silver tantalum oxide Ag2Ta4O11 in #167, (11-20) slab by DFT-r2SCAN -> surface energy 1.09 J m-2
CuGaTeSe in #24 by r2SCAN+rVV10 -> total magnetic moment per atom 0.00 μB per atom